- ordered SbTa0.5Nb0.5S4, two-dimensional (2D) nanosheet, +1% in-plane biaxial strain: PBE lowest zone-center optical phonon frequency (negative if imaginary) -65.28 cm^-1
- ordered Ti0.5Hf0.5Si2 (space group F222): PET-MAD-S 1.6 (machine-learned potential) bulk modulus 133 GPa